Calculated properties

hybrid DFT (HSE06) gives TaNb5Si2 [P-4m2, #115] an average volume per atom of 16.4 A^3/atom.